First-principles data

HSE06 on r2SCAN geometries predicts that an O atom (neighbours In at 2.06 Å (which has 5 O), In at 2.12 Å (5 O), In at 2.20 Å (6 O); 2.49 Å from the defect) at interstitial H (charge -1; as H on metal; nearest metals Zn at 1.7 Å, In at 1.8 Å, In at 2.8 Å, Ga at 3.3 Å and Zn at 3.5 Å) in amorphous InGaZnO4 cooled from the melt at 3 K/ps (remark: such values missed their lab check; a learned potential made the glass; usually not the lowest form at this charge) has a C_Q (e²qQ/h) of ¹⁷O of 6.24 MHz and a quadrupolar asymmetry of 0.26.